compound; system; method; remark; result
Al-N bond breaking by HCl(aq) in AlN modeled as an AlF2(H2O)-NHAl(OH)2(H2O) cluster; 3 extra explicit H2O, [preassociated etchant] = 1 M, via initial coordination of the entering group to the metal; LC-ωPBE-D3(BJ)/SMD//B3LYP-D4; "this method missed its lab check; the metal has fewer neighbors than in many solids, so may react far more easily than its film; the metal may hold too few waters; ωB97M-V's barriers on metals are below measured ones; forms with a further bridge, which can be much lower, were left out"; "ΔG‡ at 25 °C (maximum rise in G from the reactants or any prior minimum) 72.7 kJ/mol; log10(k_Eyring/s⁻¹) per bond at 25 °C with 1 mol/L pre-associated etchant 0.1"
the aqueous cleavage of the Sn-O bond of Sn(OH)3-OSn(OH)3 (a cluster model of SnO2) by HF2⁻; 2 further explicit waters, etchant at 1 mol/L, an alternative to the lowest path found, a path on which the metal first binds the new group; ωB97M-V/SMD//B3LYP-D4; "this method missed its lab check; the metal has fewer neighbors than in many solids, so may react far more easily than its film; the metal may hold too few waters; ωB97M-V's barriers on metals are below measured ones; forms with a further bridge, which can be much lower, were left out"; ΔG‡ at 25 °C (maximum rise in G from the reactants or any prior minimum) 53.0 kJ/mol
H3O⁺-promoted hydrolysis of the Si–O bond in the Sn silicate model cluster SiF3-OSn(OH)3 in water; 3 additional explicit H₂O, etchant at 1 mol L⁻¹, associative reaction path; LC-ωPBE-D3(BJ)/SMD//B3LYP-D4; "this method missed its lab check; a structure keeps a stray imaginary mode; the metal has fewer neighbors than in many solids, so may react far more easily than its film; the metal may hold too few waters; forms with a further bridge, which can be much lower, were left out"; "ΔG‡ at 25 °C (maximum rise in G from the reactants or any prior minimum) 35.9 kJ/mol; log10 of the pseudo-first-order Eyring rate constant per bond in s⁻¹ at 25 °C and 1 mol/L etchant 6.5"
the aqueous cleavage of the Zr-O bond of Zr(OH)3-OZr(OH)3 (a cluster model of ZrO2) by oxalic acid; 3 further explicit waters, etchant at 1 mol/L, a path on which the metal first binds the new group; PBE0-D3(BJ)/SMD//B3LYP-D4; "this method missed its lab check; the metal has fewer neighbors than in many solids, so may react far more easily than its film; the metal may hold too few waters; ωB97M-V's barriers on metals are below measured ones; forms with a further bridge, which can be much lower, were left out"; "free energy of activation ΔG_act (25 °C, max. rise from reactants or any prior minimum, even off-path) 48.9 kJ/mol; log10 of the pseudo-first-order Eyring rate constant per bond in s⁻¹ at 25 °C and 1 mol/L etchant 4.2"
H3PO4-mediated Si–N bond breaking with H3O⁺ participation in the Si(NHSiH3)(NH2)2-NH2 cluster model of SiN_x in aqueous media; 3 additional explicit waters, 1 M preassociated etchant, second alternative path, associative mechanism; PBE0-D3(BJ)/SMD//B3LYP-D4; "this method missed its lab check; ωB97M-V's Si-N barriers are far below those from measured etch rates"; ΔG‡ at 25 °C (maximum rise in G from the reactants or any prior minimum) 48.8 kJ/mol
Si-O bond breaking by H3PO4(aq) in SiO2 modeled as a Si(OH)3-OSi(OH)3 cluster; 2 additional explicit H₂O, etchant at 1 mol L⁻¹, associative reaction path; r2SCAN-D4/SMD//B3LYP-D4; this method missed its lab check; "ΔG‡ at 25 °C (maximum rise in G from the reactants or any prior minimum) 77.3 kJ/mol; log10 of the pseudo-first-order Eyring rate constant per bond in s⁻¹ at 25 °C and 1 mol/L etchant -0.7"
rupture of the silicon–carbon bond of the low-k organosilicate model compound Si(OSiH3)2(OH)-CH3 by the combined action of HF and H3O⁺ in an aqueous medium; explicit solvation by 3 extra waters, 1 molar etchant in preassociated form, associative channel, distinct from the lowest channel identified; PBE0-D3(BJ)/SMD//B3LYP-D4; this method missed its lab check; ΔG‡ at 25 °C (maximum rise in G from the reactants or any prior minimum) 170.2 kJ/mol
the aqueous cleavage of the Si-C bond of Si(OH)3-CH2SiH3 (a cluster model of SiC or SiCO) by HF; 3 further explicit waters, etchant at 1 mol/L, an alternative to the lowest path found, associative path; PBE0-D3(BJ)/SMD//B3LYP-D4; this method missed its lab check; ΔG‡ at 25 °C (maximum rise in G from the reactants or any prior minimum) 158.6 kJ/mol
the aqueous cleavage of the Al-Sb bond of AlCl2(H2O)-SbH2 (a cluster model of AlSb) by acid hydrolysis with H3O⁺; 3 further explicit waters, etchant at 1 mol/L, an alternative to the lowest path found, hydrolysis; ωB97M-V/SMD//B3LYP-D4; "this method missed its lab check; the metal has fewer neighbors than in many solids, so may react far more easily than its film; the metal may hold too few waters; ωB97M-V's barriers on metals are below measured ones"; ΔG‡ at 25 °C (maximum rise in G from the reactants or any prior minimum) 43.3 kJ/mol
the aqueous oxidation of the Si-Ge bond of SiH2-Ge on an edge of a ten-atom cage cut from silicon and capped with H, as on a (100) face, with Si elsewhere (a cluster model of SiGe) by HO2⁻; 3 further explicit waters, etchant at 1 mol/L, multistep oxidation; ωB97M-V/SMD//B3LYP-D4; "this method missed its lab check; ωB97M-V's barriers for Ge and SiGe are far above those from measured etch rates"; "ΔG‡ at 25 °C (maximum rise in G from the reactants or any prior minimum) 45.8 kJ/mol; log10 of the pseudo-first-order Eyring rate constant per bond in s⁻¹ at 25 °C and 1 mol/L etchant 4.8; log_10 of the per-bond second-order Eyring rate constant (M⁻¹ s⁻¹) at 25 °C in the dilute limit 4.8"
the aqueous cleavage of the Sn-O bond of Sn(OH)3-OSn(OH)3 (a cluster model of SnO2) by H2O2 (keeping its O-O bond); 3 further explicit waters, etchant at 1 mol/L, a path on which the metal first binds the new group; ωB97M-V/C-PCM//B3LYP-D4; "this method missed its lab check; the metal has fewer neighbors than in many solids, so may react far more easily than its film; the metal may hold too few waters; ωB97M-V's barriers on metals are below measured ones; forms with a further bridge, which can be much lower, were left out"; "ΔG‡ at 25 °C (maximum rise in G from the reactants or any prior minimum) 40.6 kJ/mol; log10 of the pseudo-first-order Eyring rate constant per bond in s⁻¹ at 25 °C and 1 mol/L etchant 5.7"
aqueous oxidation of the Si-Si bond of Si(NH2)3-SiH3 (a cluster model of silicon-rich nitride) by HO2⁻; 1 M etchant, +3 explicit H2O, multi-step oxidation; ωB97M-V/SMD//B3LYP-D4; this method missed its lab check; "ΔG‡ at 25 °C (maximum rise in G from the reactants or any prior minimum) 37.4 kJ/mol; log10 of the pseudo-first-order Eyring rate constant per bond in s⁻¹ at 25 °C and 1 mol/L etchant 6.2; log_10 of the per-bond second-order Eyring rate constant (M⁻¹ s⁻¹) at 25 °C in the dilute limit 6.2"